DFT results

* Cd0.4375Zn0.5625Se/MgSe0.625S0.375 interface, coherently strained to (001)-oriented Zn0.625Cd0.375Se: HSE06+SOC electron barrier from the first layer into the second 0.931 eV, hole barrier from the first layer into the second 1.01 eV, calculated first layer's gap 1.80 eV, calculated second layer's gap 3.74 eV
* film of LaOF(101) on InSe(0001) (P-6m2): r2SCAN+rVV10 with HSE06 band edges valence offset (film less substrate) -0.972 eV, conduction offset (film less substrate) 4.32 eV
* Fm-3m KCl(100) on P42/nmc HgI2(001), fit 2: r2SCAN+rVV10 with HSE06 band edges valence offset (film less substrate) -0.954 eV, conduction offset (film less substrate) 3.87 eV
* In0.5625Ga0.4375As0.9375P0.0625/In0.3125Al0.6875As0.9375P0.0625 interface, coherently strained to (001)-oriented InP: HSE06+SOC electron barrier from the first layer into the second 0.804 eV, hole barrier from the first layer into the second 0.268 eV, calculated first layer's gap 0.659 eV, calculated second layer's gap 1.73 eV
* Fm-3m LiF(100) on Fm-3m MgS(100): r2SCAN+rVV10 work of separation 0.332 J/m², shortest distance across 2.10 Å, interface dipole -0.893 eV
* ordered W0.5Mo0.5C (P-6m2): r²SCAN magnetic moment 0.0 μB/atom
* R3m RbIO3(11-20) on Pnma Bi2S3(100): r2SCAN+rVV10 work of separation 0.282 J/m², shortest distance across 2.55 Å, interface dipole -0.280 eV
* film of CaS(100) on Ba2CaWO6(001): r2SCAN+rVV10 with HSE06 band edges valence offset (film less substrate) 1.67 eV, conduction offset (film less substrate) 0.819 eV